First-principles data

We ran r2SCAN meta-GGA on an O atom (bonded to 2 In and 2 Ga; to 3 In and 2 Ga without the defect; 3.89 Å from the defect) at an O vacancy (charge +2; the missing O was bonded to 2 In, 1 Ga and 1 Zn; nearest metals In at 2.3 Å, Zn at 2.4 Å, In at 2.5 Å, Ga at 2.8 Å and Zn at 3.3 Å) in amorphous InGaZnO4 (remark: not checked against measurements; a learned potential made the glass; without the cell's charged background, about 0.2 eV higher per unit of positive charge; with the core hole its sign may differ) and found that its initial-state O 1s binding-energy shift (relative to its element's mean in the defect-free film) is 0.17 eV and its initial-state O 1s binding-energy shift (relative to the same atom without the defect) is -0.28 eV.